{"compound": "Ac1 As4 Cs6 O16 Sc1", "space_group": "C2/m, No. 12", "method": "DFT-r2SCAN", "density [g/cm³]": 5.02, "cohesive energy [eV/atom]": 4.62}
{"compound": "Cl1 F5 Li1 Sb1", "space_group": "P1, No. 1", "method": "r²SCAN+rVV10", "density [g/cm³]": 3.61, "energy above competing phases [meV/atom]": 33, "cohesive energy [eV/atom]": 3.76}
{"compound": "montroydite (HgO)", "space_group": "Pnma, No. 62", "experiment": "density = 11.23 g/cm³ (montroydite, 298 K), cohesive energy = 400 kJ/mol (heats of formation)", "method": "r²SCAN+rVV10", "density [g/cm³]": 11.23, "energy above competing phases [meV/atom]": -417, "cohesive energy [eV/atom]": 2.24}
{"compound": "Ce1 Lu3 N4", "space_group": "Pm-3m, No. 221", "method": "DFT-PBE", "density [g/cm³]": 10.57, "energy above competing phases [meV/atom]": 47, "cohesive energy [eV/atom]": 6.39, "states at Fermi level [per eV per atom]": 0.37}
{"compound": "Cl1 In1", "space_group": "Cmcm, No. 63", "experiment": "density = 4.18 g/cm³ (red, 298 K); Cl1 In1 (P213): cohesive energy = 2.95 eV per atom", "method": "r²SCAN+rVV10", "density [g/cm³]": 4.44, "energy above competing phases [meV/atom]": 7, "cohesive energy [eV/atom]": 2.98}
{"compound": "Be12 Hf5 La3", "space_group": "R-3m, No. 166", "method": "DFT-r2SCAN", "density [g/cm³]": 7.14, "energy above competing phases [meV/atom]": 58, "cohesive energy [eV/atom]": 4.58, "states at Fermi level [per eV per atom]": 0.60}
{"compound": "LiAlS2", "space_group": "P3m1", "method": "DFT-r2SCAN", "density [g/cm³]": 2.06, "energy above competing phases [meV/atom]": 159, "cohesive energy [eV/atom]": 4.09}
{"compound": "Cu2 Si2 Th1", "space_group": "I4/mmm, No. 139", "method": "r²SCAN+rVV10", "density [g/cm³]": 8.42, "energy above competing phases [meV/atom]": -83, "cohesive energy [eV/atom]": 5.46, "states at Fermi level [per eV per atom]": 0.26}
{"compound": "Cd2 Ni4 Tb3", "space_group": "R3m, No. 160", "method": "DFT-r2SCAN", "density [g/cm³]": 9.20, "energy above competing phases [meV/atom]": 151, "states at Fermi level [per eV per atom]": 0.54}
{"compound": "As1 Hg1 O3", "space_group": "P-31m, No. 162", "method": "r²SCAN+rVV10", "density [g/cm³]": 6.91, "energy above competing phases [meV/atom]": -8, "cohesive energy [eV/atom]": 3.56}
{"compound": "Mg1 O3 W1", "space_group": "P-1, No. 2", "method": "DFT-r2SCAN", "density [g/cm³]": 7.97, "energy above competing phases [meV/atom]": 125, "cohesive energy [eV/atom]": 6.03}
{"compound": "Y2MgNi2", "space_group": "P4/mbm", "method": "DFT-r2SCAN", "density [g/cm³]": 5.25, "energy above competing phases [meV/atom]": 5, "cohesive energy [eV/atom]": 4.17, "states at Fermi level [per eV per atom]": 0.72}